DFT results

| Crystal | Case | Method | Remark | Diagonal component of the surface stress tensor along the 5.04 Å cell edge (tension positive) [N/m] | Surface stress σ_s perpendicular to the 5.04 Å cell vector (negative if compressive) [N/m] | Absolute shear surface stress along the 5.04 Å lattice vector [N/m] |
|---|---|---|---|---|---|---|
| a free-standing (100) film of 6 cation layers cut from polar orthorhombic (Pca21) Hf0.5Zr0.5O2 | polar axis c, Hf and Zr in alternate planes, with 2 NH3 taken up on each face per 26 Å² cell | r2SCAN+rVV10 | not checked against measurements | -0.15 | -1.47 | 2.61 |